Computed values

| Crystal | Symmetry | System | Method | Remark | Result | observed |
|---|---|---|---|---|---|---|
| Se | P3121 | - | PET-OMat-S+D3(BJ) (machine-learned potential) | - | bulk modulus 25 GPa | bulk modulus = 7.9 GPa (298 K, isothermal, crystalline) |
| Eu2FeC4 | Ibam | - | PBE+U | - | lattice constant a 7.726 Å; lattice constant b 10.72 Å; lattice constant c 5.195 Å | - |
| SrAl2ZrO6 | R32 | - | PBE | - | calculated band gap 3.67 eV | - |
| TaSiC2 | P63mc | - | PBE | without LO-TO splitting | highest zone-center phonon 692 cm-1 | - |
| SnGe3 | P3m1 | - | PBE+D3(BJ) | - | volume 26.4 Å³/atom | - |
| MnS | Cmc21 | - | LDA | - | magnetic moment 0.00 μB/atom | - |
| GeSi2 | P-3m1 | - | r2SCAN | - | lattice constant a 3.897 Å; lattice constant c 9.551 Å; density 3.405 g/cm³; mean distance to the nearest neighbour 2.378 Å | - |
| MgFeSn2H6 | Amm2 | - | PBE | - | volume 11.9 Å³/atom | - |
| SnSi7 | Cm | +4.5% uniaxial strain along [100] | PBEsol | - | energy relative to the unstrained cell 17.33 meV/atom; uniaxial stress, positive in tension 5.674 GPa | - |
| LaB2 | P6/mmm | (11-20) biaxial strain, ε = +1.5% | PBEsol | - | lowest optical phonon at the zone centre (negative if imaginary) 276.2 cm⁻¹ | - |
| ordered W0.5Mo0.5Se2 | P-3m1 | - | rev-vdW-DF2 | - | formation energy -0.62 eV/atom | - |
| Sr2CdWO6 | Imm2 | - | LAK | doubtful | electron effective mass 2.12 m_e | - |